At the hybrid DFT (HSE06) level, InGaNSb(100) surface [Pmn21, orthorhombic] (d_slab = 5.7 Å) shows a conduction band minimum below the vacuum level of 4.12 eV.

According to DFT (r2SCAN), Rb2HOCl(010) surface [P21/m, monoclinic] (d_slab = 6.6 Å) has a conduction band minimum below the vacuum level of 0.84 eV.

According to HSEsol, LiMgBN2(100) surface [I-4m2, tetragonal] (d_slab = 7.6 Å) has a conduction band minimum below the vacuum level of 1.96 eV.

According to r²SCAN+D3(BJ), an ultrathin sheet of ordered Sn0.6Ge0.4Se2 [C2/m, monoclinic] (2-layer stack) has a conduction band minimum below the vacuum level of 5.60 eV.

According to DFT (PBEsol), the (010) surface of PbSnSSe [Cm] (8.5 Å film) has a conduction band minimum below the vacuum level of 4.25 eV.

According to DFT (r2SCAN), a neutral germanium vacancy (V_Ge) in a sheet of Ge2PtS2Te2 (supercell size: 35 atoms) (remark: doubtful) has a conduction band minimum below the vacuum level of 4.82 eV.

At the rVV10 level, a sheet of PH4I [P4/nmm] (3 layers) shows a conduction band minimum below the vacuum level of 3.77 eV.

According to DFT-LDA, ScHfTaO6(100) surface [P42nm, tetragonal] (d_slab = 7.2 Å) has a conduction band minimum below the vacuum level of 4.55 eV.

At the DFT (PBEsol) level, the (111) facet of magnesium silicide (Mg2Si) [Fm-3m, cubic] (d_slab = 11.0 Å) shows a conduction band minimum below the vacuum level of 2.89 eV.

According to BEEF-vdW, Li2BaGeO4(100) surface [I-42m, tetragonal] (d_slab = 5.4 Å) has a conduction band minimum below the vacuum level of 3.10 eV.

At the DFT (PBEsol) level, ordered In0.5Ga0.5P(11-20) surface [P3m1, trigonal] (d_slab = 8.0 Å) shows a conduction band minimum below the vacuum level of 3.82 eV.

At the rev-vdW-DF2 level, LaAuZnAs2(11-20) surface [P3m1, trigonal] (d_slab = 8.6 Å) shows a conduction band minimum below the vacuum level of 3.50 eV.